{"formula": "MgMnRu2", "sg": "No. 123", "xc": "r²SCAN", "first-neighbor distance r(Mn–Ru) [angstrom]": 2.55, "first-neighbor distance r(Mg–Ru) [angstrom]": 2.73}
{"formula": "Zr4FePt", "sg": "No. 124", "xc": "r²SCAN", "DOS at the Fermi level [per eV per atom]": 1.27}
{"formula": "Ce4NbO10", "sg": "No. 166", "xc": "r2SCAN+U", "net magnetization [T]": 0.060, "spin polarization P at the Fermi energy [%]": 97}
{"formula": "Sc4ZrP5", "sg": "Immm", "xc": "r²SCAN", "first-neighbor distance r(Sc–P) [angstrom]": 2.64, "first-neighbor distance r(Zr–P) [angstrom]": 2.65}
{"formula": "Li3Cr2PaSe6", "sg": "No. 12", "xc": "r²SCAN", "calculated energy band gap [eV]": 0.00}
{"formula": "Ni21Ge2B6", "sg": "No. 225", "xc": "r²SCAN", "EFG tensor eigenvalue Vzz for Ge [×10²¹ V/m²]": 0.00, "EFG tensor eigenvalue Vzz for B [×10²¹ V/m²]": 0.29, "(Vxx − Vyy)/Vzz at the B site": 0.00, "abs(CQ) for B [MHz]": 0.287, "highest NQR transition frequency for B [MHz]": 0.144}
{"formula": "CaCuIn2", "sg": "Cmcm", "xc": "r²SCAN", "C44 [GPa]": 39.1, "C55 [GPa]": 54.4, "C66 [GPa]": 27.6}
{"formula": "CsYCoS3", "sg": "No. 63", "xc": "r2SCAN+rVV10", "electron effective mass me* along the c direction [m_e]": 1.7, "a-axis electron effective mass [m_e]": 3.3}